Calculated properties

| Crystal | Space group | System | Functional | Remark | Result |
|---|---|---|---|---|---|
| ordered HgS<sub>0.2</sub>Te<sub>0.8</sub> | No. 160 | - | Stillinger-Weber (force field) | - | elastic tensor component C<sub>44</sub> 13.96 GPa; ν<sub>VRH</sub> 0.350; longitudinal wave speed c<sub>L</sub> in a polycrystal 2.879 km/s; polycrystalline shear wave velocity 1.384 km/s; Debye temperature Θ<sub>D</sub> from the average sound velocity 146.3 K |
| B2 CoTi | - | - | PW91 | - | average DOS within approximately ±0.2 eV of the Fermi level 1.075 states/eV per atom; mean carrier speed at the Fermi energy 3.114 10⁵ m/s |
| GaIn<sub>3</sub>SSe<sub>3</sub> | No. 156 | +2% biaxial strain in (0001), no Poisson relaxation | HSE06 hybrid DFT | - | computed E<sub>gap</sub> 0.85 eV |
| CdO<sub>2</sub>Sn | No. 99 | - | PBE+D3(BJ) | - | density ρ 6.484 g/cc; mean nearest-neighbor separation 2.207 angstrom; c 4.351 angstrom; average distance from the Cd site to its 4 nearest neighbors 2.231 angstrom |
| CN<sub>4</sub>Si<sub>2</sub> | No. 41 | +2.4% biaxial strain in (001), no Poisson relaxation | MACE-MPA-0+D3(BJ) (machine-learned potential) | - | strain-induced change in total energy 21.47 meV/atom; average in-plane normal stress (+ tensile, − compressive) 10.23 GPa |
| BeSe | Fm-3m | - | GFN1-xTB (tight binding) | - | modulus of rigidity (Hill average) 86.49 GPa; isotropic Young's modulus in the Voigt–Reuss–Hill (VRH) scheme 201.4 GPa; energy relative to zinc blende 754.6 meV/atom; ν<sub>VRH</sub> 0.164; longitudinal wave speed c<sub>L</sub> in a polycrystal 6.651 km/s; polycrystalline shear wave velocity 4.215 km/s |
| CdSeTeZn | No. 25 | (100)-plane biaxial strain: -1.6% | DFT (PBEsol) | - | computed E<sub>gap</sub> 0.54 eV |
| I<sub>8</sub>Pb<sub>3</sub>Sn | No. 156 | - | optB88-vdW | - | computed E<sub>gap</sub> 2.06 eV |
| C<sub>2</sub>O<sub>6</sub>Sn | No. 21 | - | DFT (PBEsol) | - | density ρ 3.670 g/cc; mean nearest-neighbor separation 1.439 angstrom; unit-cell edge length a 4.435 angstrom; unit cell dimension b 8.840 angstrom; c 5.510 angstrom; average distance from the C site to its 4 nearest neighbors 1.389 angstrom |
| ordered Sn<sub>0.375</sub>Ge<sub>0.625</sub> | No. 156 | - | DFT (PBEsol) | - | average volume per atom 27.1 Å³ per atom |
| ClCu<sub>3</sub>S<sub>3</sub>Te | No. 160 | - | B3PW91 | - | computed smallest direct gap 1.951 eV |
| N<sub>8</sub>Si<sub>3</sub>Zr<sub>3</sub> | No. 146 | +2.4% biaxial strain in (0001), no Poisson relaxation | DFT (PBEsol) | - | mean nearest-neighbor separation 1.820 angstrom; shortest center-to-vertex distance in the Si coordination polyhedron 1.725 angstrom; longest Si–X distance (X = first-shell neighbor) 1.854 angstrom |
| Al<sub>2</sub>NP | No. 160 | - | r2SCAN meta-GGA | - | bulk modulus 122 GPa |
| ordered Cd<sub>0.75</sub>Zn<sub>0.25</sub>S | No. 215 | pressure: 6 GPa | DFT-LDA | - | unit-cell edge length a 5.523 angstrom; density ρ 5.234 g/cc; mean nearest-neighbor separation 2.326 angstrom; shortest center-to-vertex distance in the S coordination polyhedron 2.258 angstrom; longest S–X distance (X = first-shell neighbor) 2.439 angstrom; volumetric change -6.782 % |
| ordered Mg<sub>0.5</sub>Zn<sub>0.5</sub>O | No. 12 | - | DFT-LDA | - | ΔH<sub>f</sub> -2.33 eV/atom |
| ordered PtSe<sub>1.25</sub>Te<sub>0.75</sub> | No. 156 | under uniaxial strain of +1% in the [1-100] direction | PBE+D3(BJ) | - | unit-cell edge length a 3.913 angstrom; c 19.47 angstrom; density ρ 10.09 g/cc; mean nearest-neighbor separation 2.594 angstrom; shortest center-to-vertex distance in the Te coordination polyhedron 2.638 angstrom; longest Te–X distance (X = first-shell neighbor) 2.678 angstrom |
| Rb2Mg8YLuSb8 | C2/m | +2% biaxial strain in the (001) plane, other dimensions held | DFT (PBEsol) | - | electron band mass 0.27 m_0 |
| H2PbFe2As2O10 | C2/m | spins ferromagnetic | r2SCAN meta-GGA | doubtful: it includes the strain energy of another functional's geometry | ΔH<sub>f</sub> -1.39 eV/atom |
| 1T-titanium ditelluride | No. 164 | - | r2SCAN+rVV10 | - | lowest q = 0 optical phonon frequency ν<sub>opt</sub> (minus sign if imaginary) 102.8 cm⁻¹ |
| TiMnGa2 | Cmmm | +0.75% biaxial strain in the (001) plane | DFT (PBEsol) | - | average volume per atom 14.2 Å³ per atom |
| MnS<sub>4</sub>Ti | No. 14 | - | MACE-MPA-0 (machine-learned potential) | - | lowest q = 0 optical phonon frequency ν<sub>opt</sub> (minus sign if imaginary) -63.20 cm⁻¹ |
| lithium bismuthate (LiBiO<sub>3</sub>) | No. 167 | - | WC | doubtful | hole effective mass (harmonic mean over directions) 2.867 m_0 |
| CaLa<sub>2</sub>O<sub>6</sub>Zr | No. 14 | - | DFT (PBE) | - | ΔH<sub>f</sub> -3.33 eV/atom |
| ordered In<sub>0.25</sub>Ga<sub>0.75</sub>Te | No. 156 | - | PBE+D3(BJ) | - | density ρ 5.581 g/cc; mean nearest-neighbor separation 2.627 angstrom; unit-cell edge length a 4.133 angstrom; c 16.78 angstrom; average distance from the Te site to its 3 nearest neighbors 2.726 angstrom |